According to r2SCAN+rVV10, the reaction O-H* + O-Ti(OH)3* → (O)2Ti(OH)2* + H2O (condensation; following O-H* + TiCl4 → O-TiCl3* + HCl and then O-TiCl3* + H2O → O-TiCl2(OH)* + HCl and then O-TiCl2(OH)* + H2O → O-TiCl(OH)2* + HCl and then O-TiCl(OH)2* + H2O → O-Ti(OH)3* + HCl; the grafted Ti is bonded to one O and two OH of the surface) on hydroxylated α-Al$_2$O$_3$(0001) with 15.3 bridging OH per nm² (A$_{cell}$ = 1.37 nm²) has a zero-point correction to the reaction barrier of -0.10 eV and a zero-point vibrational energy correction to the reaction energy with the products separated of -0.10 eV.

According to r2SCAN+rVV10, the reaction CH(CH3)2* → H* + C3H6(g) (β-hydride elimination; the group's β H atom goes to a surface Ge atom that is two bonds from its site) at the two atoms of one dimer (Ge-CH(CH3)2 and Ge-H) on otherwise clean Ge(001)-2×1 (2.56 nm² cell) has an E$_{ZPE}$(TS) − E$_{ZPE}$(initial state) of -0.19 eV and a zero-point correction to ΔE$_{rxn}$, to the separated products of -0.18 eV.

At the r2SCAN+rVV10 level, the ligand transfer F* + Ga(NMe2)3 → NMe2* + GaF(NMe2)2, which hands NMe2 to a top Si atom (originally bonded to 3 O and 1 F) on amorphous SiO$_2$ with 4.1 F/nm² (1.45 nm² slab cell) (remark: one patch of a glass that a learned potential made; the saddle may be that of another motion; the surface is metastable, as it has a lower form) shows a zero-point energy correction to the activation barrier, relative to the adsorbed state of -0.03 eV and a zero-point energy correction to the transition-state energy, relative to the separated reactants of 0.03 eV.

At the r2SCAN+rVV10 level, the ligand transfer F* + SiCl3(CH3) → Cl* + SiFCl2(CH3), which hands Cl to a top Hf atom (originally bonded to 5 F and 1 O) on amorphous HfO$_2$ with 6.7 F/nm² (1.19 nm² slab cell) (remark: one patch of a glass that a learned potential made; the surface is metastable, as it has a lower form) shows a zero-point energy correction to the activation barrier, relative to the adsorbed state of 0.00 eV, a zero-point energy correction to the transition-state energy, relative to the separated reactants of 0.02 eV, a zero-point vibrational energy correction to the adsorption energy before reaction of 0.02 eV and a ΔZPE of reaction (separated reactants → separated products) of 0.01 eV.